First-principles data

bare (111) face of copper, reaction [C8H17O3P]H* + Hf(NMe2)4 → [C8H17O3P]Hf(NMe2)3* + HNMe2 (Hf(NMe2)4 = tetrakis(dimethylamido)hafnium) at a full inhibitor layer of octylphosphonic acid (bound by OctPO3H2 → PC8H18O3* + ½ H2; 5.4 per nm²), less one molecule per cell,, 1.48 nm² supercell, gas pressure 10 Pa; transition-state theory on rev-vdW-DF2//r²SCAN+rVV10 (remark: not checked against measurements; from a constrained structure, not a true saddle; the final products' energy is unknown; the reference layer relaxed to a lower form; with estimated vibrations); log10(net TOF / s⁻¹) at 150 °C, without competing reactions -56.4; log10(net TOF / s⁻¹) at 250 °C, without competing reactions -46.7; log10(net TOF / s⁻¹) at 350 °C, without competing reactions -40.0
OH-terminated amorphous HfO2 (6.7 OH nm⁻²), reaction O-[C5H10F3Si]* + Hf(NMe2)4 → O-Hf(NMe2)3* + [C5H10F3Si]NMe2 (Hf(NMe2)4 = tetrakis(dimethylamido)hafnium) at a full inhibitor layer of (dimethylamino)dimethyl(3,3,3-trifluoropropyl)silane (bound by SiMe2(C2H4CF3)(NMe2) + H* → SiC5H10F3* + C2H7N; 1.7 per nm²), less one molecule per cell,, surface cell area 1.19 nm²; ωB97M-V//r²SCAN+rVV10 (remark: not checked against measurements; one patch of a glass that a learned potential made); reaction energy from the separated reactants to the adsorbed products -1.41 eV